Calculated properties

Crystal  Space group  Functional  Result  experiment
Ti2CoZn2  I4/mmm  DFT-r2SCAN  normalized volume derivative of the magnetic moment, (V/M)(dM/dV) 1.72; inverse volume compressibility 119 GPa  -
NaSrCeF6  P3  r2SCAN+U  average Bader volume of Na 8.8 Å3; average Bader volume of Sr 15.3 Å3; average Bader volume of Ce 16.3 Å3; average Bader volume of F 14.1 Å3  -
Na2AmF6  P-1  DFT-r2SCAN  volume per atom 12.4 A^3/atom  -
Ni4Pd3Pt  I4/mmm  DFT-r2SCAN  crystal density 12 g/cm³  -
ZrAg2  P6/mmm  DFT-r2SCAN  zirconium 4d density of states at the Fermi energy per eV per zirconium atom 1.31; silver 4d density of states at the Fermi energy per eV per silver atom 0.057  -
Ba3Ti2VO8  P-3m1  r2SCAN+U  K_0 91 GPa  -
La3RuPt2  P4/mmm  DFT-r2SCAN  ⟨ε_2^inter⟩ (800–2500 nm) 31  -
RuGe  Pm-3m  DFT-r2SCAN  plasma frequency 6.52 eV; RMS Fermi velocity 11.2 ×10⁵ m/s; resistivity–mean free path product (ρλ) 13.4 ×10⁻¹⁶ Ω m²  -
SrPtSi2  Cmcm  DFT-r2SCAN  closest Pt–Si contact distance 2.42 angstrom; closest Sr–Si contact distance 3.22 angstrom  -
Rb2NpPu2S6  C2/m  r2SCAN+rVV10  energy above the convex hull 6 meV/atom; cohesive energy 4.88 eV per atom; crystal density 5.41 g/cm³  -
Ag9AlS6  P1  DFT-r2SCAN  DOS effective mass m_d* of the conduction band 0.14 m_e; effective conduction band density of states (300 K) 1.4e+18 cm⁻³; ΔE to next CB 2.38 eV; hole effective mass m_h* 1.5 m_e; m_h* (DOS) 2.4 m_e; VB effective density of states at 300 K 9.3e+19 cm⁻³  -
BaLa2Si6  P6/mmm  DFT-r2SCAN  Ba 5p orbital occupancy per atom 5.9; centroid of the occupied Ba 5p PDOS (E_F = 0) -13.36 eV; La 5d orbital occupancy per atom 2.3; centroid of the occupied La 5d PDOS (E_F = 0) -2.41 eV; La 4f orbital occupancy per atom 0.2; centroid of the occupied La 4f PDOS (E_F = 0) -1.24 eV  -
K4CrBr6  C2/c  r2SCAN+U+rVV10  spin splitting between the valence band edges 1.81 eV; opposite-spin CBM relative to the overall CBM 1.94 eV  -
Ca2Pt4GeAs3  P-4m2  DFT-r2SCAN  principal EFG component V_zz at the Ca site -0.42 ×10²¹ V/m²; asymmetry parameter of the electric field gradient at Ca 0.36; magnitude of C_Q(Ca) 0.413 MHz; highest-frequency Ca NQR line 0.087 MHz; principal EFG component V_zz at the Ge site -7.69 ×10²¹ V/m²; asymmetry parameter of the electric field gradient at Ge 0.00  -
BiSb5  Cc  r2SCAN+rVV10  calculated bandgap 0.00 eV  -
SrNpIrO6  P-31c  r2SCAN+U  net spin moment 0.00 μB per atom  -
ZrMn3Pd12  P4/mmm  DFT-r2SCAN  volume per atom 15.2 A^3/atom  -
RbMn(CO3)2  P-1  DFT-HSE06  calculated minimum direct band gap 3.07 eV  -
ZnSbF7  Imma  DFT-r2SCAN  average Bader volume of Zn 8.8 Å3; average Bader volume of Sb 8.2 Å3; average Bader volume of F 15.7 Å3  -
Zn2GaPN4  I-4  DFT-r2SCAN  DOS effective mass m_d* of the conduction band 0.30 m_e; effective conduction band density of states (300 K) 4.1e+18 cm⁻³; ΔE to next CB 0.95 eV; hole effective mass m_h* 1.1 m_e; m_h* (DOS) 2.9 m_e; VB effective density of states at 300 K 1.2e+20 cm⁻³  -
Tm2CoIn8  P4/mmm  DFT-r2SCAN  average Bader volume of Tm 17.2 Å3; average Bader volume of Co 15.7 Å3; average Bader volume of In 24.6 Å3  -
Ni2Pt6Ga  P42/mnm  DFT-r2SCAN  net spin moment 0.27 μB per atom  -
KPrSeS  R3m  r2SCAN+rVV10  closest Pr–S contact distance 2.89 angstrom; closest Pr–Se contact distance 2.99 angstrom; closest K–S contact distance 3.24 angstrom  -
YCoCuGe2  I-4m2  DFT-r2SCAN  normalized volume derivative of the magnetic moment, (V/M)(dM/dV) 0.87; inverse volume compressibility 114 GPa  -
TiVGeN  P-3m1  DFT-r2SCAN  interband part of Im ε(ω) at a photon energy of 3 eV 12; interband part of Im ε(ω) at a photon energy of 5 eV 11  -
Na4CoPd3O8  C2/m  r2SCAN+U  net spin moment 0.06 μB per atom  -
In7S10  R32  r2SCAN+rVV10  in-plane (ab) hole effective mass 6.2 m_e; hole effective mass along c 6.1 m_e  -
Cs3Rb2InBr6  C2/m  r2SCAN+rVV10  energy above the convex hull 48 meV/atom; cohesive energy 3.07 eV per atom; crystal density 3.79 g/cm³  -
Ca2MnO4  Cmce  r2SCAN+U  largest sphere-integrated spin magnetisation 2.49 Bohr magnetons; splitting between spin-up and spin-down bands averaged over the top 1 eV of filled states 0.028 eV; splitting between spin-up and spin-down bands averaged over the bottom 1 eV of empty states 0.020 eV  Ca2MnO4 (K2NiF4 type): ordered moment = 2 μB (for Mn, neutron diffraction)
Tl3NpBr2F6  P-3m1  r2SCAN shifted to the HSE06 gap  calculated blueshift of the absorption onset from the bandgap 0.31 eV; optical absorption edge at 10 μm⁻¹ (direct transitions only) 4.37 eV; α_dir(589 nm) 2.8 per μm; photovoltaic efficiency limit of a 0.5 μm film from direct optical transitions 18.0 %  -
Fe2Pd8Pt  C2/m  DFT-r2SCAN  mean Bader charge on iron atoms 0.83 e; mean Bader charge on palladium atoms -0.17 e; mean Bader charge on platinum atoms -0.27 e  -
CuPdPtS4  Imma  DFT-r2SCAN  net spin moment 0.00 μB per atom  -